DFT results

HfZrO4 (space group P-1), Gd on Zr's site, an ordered alloy
functional: DD-RSH-CAM
remark: this method missed its lab check
maximum stable charge state: 1 e
minimum stable charge state: -1 e

reaction NH<sub>2</sub>* + O* → NH* + OH* on the Cu(111) surface
functional: rev-vdW-DF2
remark: this method missed its lab check
E<sub>TS</sub> − E<sub>IS</sub>, with the reactants adsorbed separately as the initial state: 0.73 eV

Hf-Ga-Sn compound Hf<sub>5</sub>GaSn<sub>3</sub> (space group No. 193), r2SCAN-relaxed structure
functional: r²SCAN
Sharvin conductance per unit area through the (0001) plane: 0.485 ×10¹⁵ S/m²
Sharvin conductance per unit area through the (10-10) plane: 0.272 ×10¹⁵ S/m²
Sharvin conductance per unit area through the (11-20) plane: 0.276 ×10¹⁵ S/m²
Sharvin conductance per unit area through the (10-11) plane: 0.434 ×10¹⁵ S/m²

amorphous indium gallium zinc oxide with an atomic ratio of In:Ga:Zn = 3:1:1, Ga atom (neighbours O at 1.86, 1.87, 1.94 and 1.96 Å; H at 1.67 Å; nearest metal Ga at 3.07 Å; 1.67 Å from the defect) at interstitial H (charge -1; as H on metal; nearest metals Ga at 1.7 Å, In at 1.8 Å, Zn at 2.7 Å, In at 3.2 Å and In at 3.3 Å)
functional: HSE06 on r²SCAN geometries
remark: such values missed their lab check; a learned potential made the glass; usually not the lowest form at this charge; the sign means little, as η is near 1
NQCC C_Q for Ga-71: -18.6 MHz
asymmetry parameter of the nuclear quadrupole interaction: 0.91

amorphous InGaZnO4 with 6.9 OH per nm², reaction [C4H9S]* + Ru(tmm)(CO)3 → [C4H9S]Ru(tmm)(CO)2* + CO (Ru(tmm)(CO)3 = tricarbonyl(trimethylenemethane)ruthenium) at a full inhibitor layer of butanethiol (bound by BuSH + OH* → C4H9S* + H2O; 5.2 per nm²), 1.16 nm² cell
functional: HSE06-D3(BJ)//r²SCAN+rVV10
remark: not checked against measurements; a higher saddle may lie on the way; from a constrained structure, not a true saddle; one patch of a glass that a learned potential made; the slab has a lower form
transition-state level, with the zero of energy at the separated reactants: 2.67 eV
E<sub>TS</sub> − E<sub>IS</sub>, with the adsorbed state as initial state (IS): 3.20 eV

holes self-trapped as a peroxide in the +2 charge state in amorphous indium zinc oxide (In:Zn atomic ratio 2:1), within a few angstroms of one oxygen site at the valence band top, originally bonded to zinc at 1.88 and 1.90 Å and indium at 2.05 Å, Fermi level at the conduction band bottom, relative to the film without the defect
functional: HISS
remark: a learned potential made the glass; not checked against measurements, and a related check on crystals missed; one site in one model
defect formation energy, q = +2: 3.05 eV

F-doped silicon oxide (SiOF) with 7 at.% F (amorphous Si<sub>36</sub>F<sub>8</sub>O<sub>68</sub> model), reaction Si-O + HF → Si-F + H-O of one molecule with one Si-O bond, for one representative 1.63 Å Si–O bond, attacked Si coordinated by 4 O, leaving O by 2 Si, Si–O–Si angle 130°
functional: r²SCAN+rVV10
remark: this method missed its lab check on reaction energies; the glass is a bond-switching model
net reaction energy E<sub>rxn</sub> (reference: molecule in vacuum and empty glass matrix, negative values favorable): -0.21 eV

hydroxylated monoclinic HfO<sub>2</sub>(-111) surface (2.3 terminal OH/nm², 2.3 bridging OH/nm²), surface Hf atom (bonded to 6 O, and to N of the adsorbate; 1.8 Å below the adsorbate-free surface's top heavy atom) beside intact adsorbed HNMe2, surface coverage 0.76 nm⁻²
functional: r²SCAN ΔSCF on r²SCAN+rVV10 geometries
remark: its lab check passed, but had no case like this; its calibration, in a metal, may not carry over; less sure for a transition metal in a compound
Hf 4f7/2 binding energy (referenced to the vacuum level of the adsorbate-free surface, calibrated to one measured line): 21.45 eV

SnF<sub>4</sub>(001) facet, reaction SnCl* + F* + HCl(g) → SnCl2* + HF(g) at a top Sn atom (originally bonded to 6 F), surface unit cell of 1.65 nm²
functional: RPBE//r²SCAN+rVV10
remark: not checked against measurements; a state may be metastable
reaction energy of ligand uptake: 0.40 eV

CH<sub>2</sub>CH(ads) → CH<sub>2</sub>C(ads) + H(ads) on the Mo(321) surface
functional: r²SCAN+rVV10//rev-vdW-DF2
remark: the same calculation in rev-vdW-DF2 missed its lab check
intrinsic activation energy of the surface step, from the adsorbed reactant: 0.41 eV

the gas-phase insertion Pt(CH3)2(CO)2 + SiH2 → Pt(SiH2CH3)(CH3)(CO)2
functional: ωB97X-D3(BJ)
Pt–C distance in the product (broken bond): 3.52 Å
Pt-C Mayer BO (cleaved bond, product): 0.00
d(Pt–Si) of the new bond in the product: 2.37 Å
product Mayer bond order for the newly created Pt–Si bond: 0.80
d(Si–C) of the new bond in the product: 1.88 Å
product Mayer bond order for the newly created Si–C bond: 1.11

BN (space group No. 216), point defect P<sub>i</sub>, charge state +1
functional: HSE
minimum phosphorus–boron separation r<sub>min</sub>: 1.88 Å
bond-stretching force constant k between P and its nearest B neighbor: 13.8 eV/Å²

amorphous In-Ga oxide (In:Ga = 1:1), O atom (bonded to 2 In and 1 Ga at 1.88 to 2.15 Å), defect-free, quenched sample 2
functional: LAK on r²SCAN geometries
remark: such values missed their lab check; a learned potential made the glass
¹⁷O C_Q: 4.90 MHz

SiC (space group No. 216), (111) CTB, rotation twin, p = 10×10²⁰ cm⁻³
functional: HSE06 on r²SCAN geometries
remark: not checked against measurements; the cell has little or no gap
fault energy per unit area: -9.6 mJ/m²

beta-Si<sub>3</sub>N<sub>4</sub>, point defect Sb<sub>N</sub>, at the N site with 3 Si neighbors (average distance 1.74 Å), spin moment 1 μB in the -3 charge state and 0 μB in the -4 charge state
functional: r²SCAN
remark: it has rearranged away from the named sites; one charge is never the lowest (negative U); an unsure charge correction
mass-weighted structural difference ΔQ = (Σ m<sub>i</sub> ΔR_i²)^½ between charge states -3 and -4: 4.08 amu^½ Å
maximum atomic displacement between charge states -3 and -4: 0.31 Å

amorphous Al<sub>2</sub>O<sub>3</sub> surface bearing 7.2 OH groups per nm², reaction benzaldehyde → benzaldehyde* (bound by its C and its O), 1.11 nm² surface unit cell
functional: rev-vdW-DF2//r²SCAN+rVV10
remark: r2SCAN+rVV10 missed its lab check on barriers; one patch of a glass that a learned potential made; the slab has a lower form
E<sub>TS</sub> − E<sub>IS</sub>, with the adsorbed state as initial state (IS): 0.97 eV
transition-state level, with the zero of energy at the separated reactants: -0.11 eV